At the rev-vdW-DF2 level, Rh(cyclo[CCH2CH2CHCHCH2CH2CH])Cp adsorbed on Rh(211) (remark: some starts fell apart, so it may be short-lived) shows a shortest bond from adsorbate Rh to surface Rh of 2.55 Å, a shortest bond from adsorbate C to surface Rh of 2.09 Å, a longest C-C bond length within the adsorbate of 1.55 Å and a longest Rh-C bond length within the adsorbate of 2.13 Å.